{"formula": "cubic gallium(III) phosphide", "sg": "F-43m, no. 216", "case": "Ge replacing P at a full screw dislocation, Burgers vector 1/2⟨110⟩, line along ⟨110⟩, core structure: glide set, reconstructed with a double period, one defect per 15.4 Å of line", "xc": "HSE06 on r²SCAN geometries", "remark": "not checked against measurements", "most stable charge state at the dislocation core with the Fermi level at mid-gap [e]": -1, "thermodynamically stable defect charge state in bulk, midgap Fermi level [e]": -1, "(+1/-1) transition level above the bulk valence band maximum for the defect at the dislocation core [eV]": 0.73, "0/-1 charge-state transition energy in the bulk crystal, away from the dislocation, referenced to the bulk valence band edge [eV]": 0.22}
{"formula": "cubic silicon", "sg": "Fd-3m, no. 227", "case": "substitutional Au on the Si site at the Lomer dislocation core, Burgers vector 1/2⟨110⟩, line along ⟨110⟩, glide plane (001), core structure: 5/7 ring, one defect per 15.4 Å of line", "xc": "HSE06 on r²SCAN geometries", "remark": "not checked against measurements; the crystal between the cell's cores is strongly sheared", "most stable charge state at the dislocation core with the Fermi level at mid-gap [e]": -1, "thermodynamically stable defect charge state in bulk, midgap Fermi level [e]": 0.00, "(+1/0) transition level above the bulk valence band maximum for the defect at the dislocation core [eV]": 0.29, "(0/-1) transition level above the bulk valence band maximum for the defect at the dislocation core [eV]": 0.47, "(-1/-2) transition level above the bulk valence band maximum for the defect at the dislocation core [eV]": 0.86, "+1/0 charge-state transition energy in the bulk crystal, away from the dislocation, referenced to the bulk valence band edge [eV]": 0.26}
{"formula": "an extra Pb atom in hydrogenated amorphous silicon carbonitride (SiCN:H) with 39% H", "case": "Fermi level at mid-gap", "xc": "HSE06 on r²SCAN geometries", "remark": "not checked against measurements; the glass is a bond-switching model; no lower charge was tried", "equilibrium charge state [e]": 0.00}
{"formula": "Ru_i in amorphous HfAl2O5", "case": "Fermi level at the middle of the band gap", "xc": "PBEsol on r²SCAN geometries", "remark": "not checked against measurements; a learned potential made the glass", "equilibrium charge state [e]": 2}
{"formula": "K_i in amorphous Ga2O3", "case": "Fermi level at the middle of the band gap", "xc": "HSE06 on r²SCAN geometries", "remark": "not checked against measurements; a learned potential made the glass", "equilibrium charge state [e]": 1}
{"formula": "interstitial Co atom in fluorinated silicate glass (SiOF) containing 7% F", "case": "Fermi level at the middle of the band gap", "xc": "HSE06 on r²SCAN geometries", "remark": "not checked against measurements; the glass is a bond-switching model", "equilibrium charge state [e]": 1}
{"formula": "excess In atom dissolved in porous OSG (SiCOH) at two methyl groups per three Si", "case": "Fermi level at the middle of the band gap", "xc": "r²SCAN+rVV10 on r²SCAN geometries", "remark": "not checked against measurements; the glass is a bond-switching model", "equilibrium charge state [e]": 1}
{"formula": "an extra Cu atom in amorphous GeSe", "case": "Fermi level at mid-gap", "xc": "r2SCAN", "remark": "not checked against measurements; a learned potential made the glass; no lower charge was tried", "equilibrium charge state [e]": -1}
{"formula": "an extra Cu atom in amorphous Al2SiO5", "case": "Fermi level at mid-gap", "xc": "r²SCAN+rVV10 on r²SCAN geometries", "remark": "not checked against measurements; a learned potential made the glass", "equilibrium charge state [e]": 1}
{"formula": "an extra La atom in amorphous AlN", "case": "Fermi level at mid-gap", "xc": "HSE06 on r²SCAN geometries", "remark": "not checked against measurements; a learned potential made the glass", "equilibrium charge state [e]": 1}
{"formula": "Li_i in amorphous TiO2", "case": "Fermi level at the middle of the band gap", "xc": "HSE06 on r²SCAN geometries", "remark": "not checked against measurements; a learned potential made the glass", "equilibrium charge state [e]": 1}
{"formula": "Cu_i in amorphous Ta2O5", "case": "Fermi level at the middle of the band gap", "xc": "r²SCAN+rVV10 on r²SCAN geometries", "remark": "not checked against measurements; a learned potential made the glass", "equilibrium charge state [e]": 2}